Computed values

Ag2CdGeSeTe3 (Cm), +1% uniaxial strain along [100] / r2SCAN meta-GGA / longest Se bond length in the first coordination shell: 2.747 Å / mean transverse strain ε_trans: -0.353 %